Computed values

Q: What does HSE06 + spin-orbit coupling give for Sr2Zn2Sb2O (space group P63/mmc)?
A: The undoped Seebeck coefficient with scattering by density of states (600 K) is 602 μV/K and the undoped Seebeck coefficient with scattering by density of states (900 K) is 363 μV/K.

Q: What does DFT-r2SCAN give for CsVO3 (space group Pbcm)?
A: The static dielectric constant is 7.3.